VNbO5 (#31), biaxial ε∥ = +2.4%, (001) plane; r2SCAN meta-GGA; a-axis lattice constant 3.788 Å; lattice parameter b 4.126 Å; lattice constant c 12.09 Å; ρ 3.936 g/cc; average nearest-neighbor distance 1.764 Å; shortest V nearest-neighbour distance 1.578 Å
HfCaNa2Te4 (#10), biaxial ε∥ = -0.8%, (001) plane; HISS+SOC; theoretical direct gap Eg,dir 0.860 eV; strain energy 0.892 meV/atom; direction-averaged in-plane stress σip (positive for tension) -0.587 GPa
GaTi2N (#194); SCAN+rVV10; theoretical VBM–CBM gap 0.00 eV
Y6TeS12 (R-3); DFT (PBEsol); lowest zone-centre optic mode frequency (negative when imaginary) 76.04 cm⁻¹
Bi2SrS4 (#63); r2SCAN meta-GGA; theoretical direct gap Eg,dir 1.312 eV
Al4MgSr (#191); PET-MAD-S 1.6 (machine-learned potential); formation energy -0.16 eV atom⁻¹
Al3CuY2 (#156); HSE06 hybrid DFT; DOS near EF (about ±0.2 eV) 0.314 states/eV per atom
Pb3Ca2BaS6 (#12); r2SCAN meta-GGA; formation energy -1.55 eV atom⁻¹
SnCuSr (#194); DFT (PBEsol) (remark: without LO-TO splitting); ω_max(Γ) 204 cm⁻¹
W2VHf (#216), constrained to the NbVW2 lattice; DFT (PBEsol); intrinsic resistivity at 300 K 10.1 μΩ cm
SnS2 (#122); DFT-LDA (remark: doubtful: it relaxed to a cell whose proportions differ from the given one's by over 8%); theoretical VBM–CBM gap 1.64 eV; vs expt.: SnS2 (P-3m1): band gap 2.22 eV (single crystal, n-type, grown by chlorine vapor transport)
PdPt2Ge (#69); HSE06 hybrid DFT; formation energy -0.51 eV atom⁻¹